Computed values

Formula  Space group  System  Functional  Remark  Result
orthorhombic Y₅Ni₂Sn  Fmmm  neutral vacancy on the yttrium sublattice (V_Y) (14-fold site), calculated in a cell of 32 atoms  DFT-LDA  -  density of states within about 0.4 eV of the Fermi level 1.082 states/eV per atom
Ti2Co3Al  Cmmm  (100) surface, 6.2 Å film  PBEsol+DMFT  -  largest lasting moment of a d shell in the paramagnet 0.340 μB; largest instantaneous moment of a d shell 1.628 μB; mass enhancement of the quasiparticles 1.407
trigonal TlCdInBr₆  P312  (11-20) slab, t_film = 14.0 Å  DFT-LDA  doubtful: it includes the strain energy of another functional's geometry  surface energy 0.2 J/m2
LaFeIrSi2  I-4m2  (100) surface, 6.1 Å film  PET-OMat-S (machine-learned potential)  -  surface energy 1.7 J/m2
orthorhombic SnSi₃C  Imm2  (010) slab, t_film = 5.6 Å  DFT (PBEsol)  -  surface energy 1.2 J/m2
triclinic LiC₂HO₂  P-1  (010) slab, t_film = 4.7 Å  SCAN  doubtful: it includes the strain energy of another functional's geometry  surface energy 0.3 J/m2
monoclinic Cu₇Al₃  C2/m  -  TASK  -  calculated band gap 0.0 eV
trigonal Cd₇ZnSe₅Te₃  P3m1  neutral vacancy on the tellurium sublattice (V_Te) (site 3 of 3), 48-atom host supercell, chemical potentials taken from the elemental phases  r2SCAN meta-GGA  -  defect formation energy 2.4 eV